[r2SCAN+rVV10] VS2/1L-WSSe (S side down) contact: unrelaxed work of separation = 0.343 J/m², spacing = 3.14 Å, work function of the contact = 5.69 eV, change of vacuum level on adding the sheet = -0.933 eV
[r2SCAN] Ti2NbB4 in Immm: bulk modulus = 250 GPa
[r2SCAN+rVV10] hexagonal MoS2(0001) on a VFeSb(110) substrate: work of separation = 0.915 J/m², shortest distance across = 2.17 Å, interface dipole = 0.840 eV
[r2SCAN+rVV10] double-layer Nb3Cl8: work of separation = 0.231 J/m², shear stiffness = 12.3 GPa/nm, gap between the layers' outermost nuclei = 2.95 Å
[r2SCAN] B1 BaO: net magnetic moment = 0.00 μB/atom
[r2SCAN+rVV10] MgPd(110) on a GaSb(110) substrate (remark: this method failed a lab check: work of separation): work of separation = 1.42 J/m²
[r2SCAN+rVV10 with HSE06 band edges] F-43m CdS(110) on Pnma K2SO4(100), fit 2: valence offset (film less substrate) = 0.989 eV, conduction offset (film less substrate) = -4.48 eV
[r2SCAN+rVV10 with HSE06 band edges] GeF2(101)/BeSiN2(010): valence offset (film less substrate) = -0.124 eV, conduction offset (film less substrate) = -1.48 eV
[r2SCAN] HfSi/CdTe(001): interface energy = 0.680 J/m²
[r2SCAN+rVV10 with HSE06 band edges] Mg2Si(110)/Rb2PtS2(011), lattice match 2: valence offset (film less substrate) = 1.70 eV, conduction offset (film less substrate) = -0.176 eV
[r2SCAN] Al2O3 with a BaCd overlayer (remark: a learned potential made the glass; this method failed a lab check: effective work function on HfO₂): effective work function = 3.32 eV
[r2SCAN+rVV10] Fm-3m Au(100) on Amm2 KNbO3(100) (remark: this method failed a lab check: work of separation): work of separation = 0.341 J/m²